DFT results

PBEsol predicts that Hf1 Mo1 N4 Ti2 [P4/mmm, no. 123] has a V/N of 10 Å3/atom.